Computed values

| Compound | Space group | Functional | Remark | Computed energy band gap [eV] | experimental value |
|---|---|---|---|---|---|
| ScNaS₂ | R3̄m, #166 | HSE06 | - | 2.74 | - |
| BeSO₄ | I4̄, #82 | r2SCAN | - | 7.89 | - |
| Li5NpO6 | C2/m | r²SCAN+rVV10 | - | 1.18 | - |
| CeRh6Si4 | P-6m2 | r2SCAN | - | 0.00 | - |
| Cs₄Sb₂O₅ | Amm2, #38 | HSE06 | - | 3.47 | - |
| AlCuSe₂ | Pmc2₁, #26 | HSE06+D3 | - | 2.22 | AlCuSe2 (chalcopyrite, I-42d): band gap 2.67 eV |
| ZnGeWO₆ | P312, #149 | r²SCAN+rVV10 | - | 2.58 | - |
| TaS₂Br₂ | P1̄, #2 | HSE06 | - | 2.40 | - |
| SnCdSrS₄ | I4̄, #82 | HSE06 | - | 2.60 | SnCdSrS4 (orthorhombic): band gap 2.05 eV |
| InBe₂F₇ | P2₁, #4 | r²SCAN+rVV10 | - | 6.82 | - |
| chalcopyrite AlCuS₂ | I4̄2d, #122 | HSE06 | - | 3.14 | band gap 3.45 eV |
| Ga₄Pt₂Ir₂Cs | P4/mmm, #123 | r²SCAN+rVV10 | - | 0.00 | - |
| HfSnO4 | Cmmm | r²SCAN+rVV10 | - | 3.07 | - |
| GaPb₂F₇ | P1̄, #2 | r2SCAN | - | 5.01 | - |
| Rh₃Te₈ | R3̄, #148 | r²SCAN+rVV10 | - | 0.00 | - |
| Ho₂O₂Se | P3̄m1, #164 | HSE06 | 4f levels left out | 3.14 | - |
| reidite-type HfSiO₄ | - | HSE06 | - | 6.76 | HfSiO4 (amorphous): band gap 6.0 eV |
| InScBaSe₄ | Pnma, #62 | r²SCAN+rVV10 | - | 1.65 | - |
| K2Cu9S6 | P1 | r2SCAN | - | 0.00 | - |
| BiBO₃ | Pna2₁, #33 | HSE06 | - | 4.88 | - |
| BiTlO₂ | C2/c, #15 | HSE06 | - | 1.76 | - |
| SnInPt₂La₂Ge₂ | Amm2, #38 | r2SCAN | - | 0.00 | - |
| Zr₂Br₆Cl | C2/m, #12 | vdW-DF-cx | - | 0.26 | - |
| RhTi₂ | I4/mmm, #139 | r2SCAN | - | 0.00 | RhTi2 (phase not stated): band gap 0 eV (a metal, no gap) |